Crystal  Space group  System  Theory  Remark  Result
Pb0.733La0.267Se  Fm-3m  random alloy  r2SCAN+rVV10  The cell didn't keep the structure that is given, since its atoms moved up to 0.9 Å from their sites and it was strained by 5%, so its values are those of a distorted form  mixing energy 20.0 meV/atom; interaction parameter 0.205 eV per shared site; density 7.42 g/cm³; volume above Vegard's law 4.9 %
orthorhombic Nb$_{2}$Ba$_{5}$O$_{10}$  Cmc2$_{1}$  (010)-oriented surface, O-terminated, with 2 Ba and O beneath  r²SCAN  -  outer atoms move out from slab middle (O) -0.03 Å
double perovskite OsCuSr$_{2}$O$_{6}$  -  (112)-oriented surface, terminated by half a layer of O, with O beneath  r²SCAN  -  work function 4.7 eV
monoclinic Ti$_{2}$Y$_{2}$O$_{7}$  C2/m  (110)-oriented surface, O-terminated, with O and Y beneath, from the bulk band edges  HSE  -  electron affinity 2.2 eV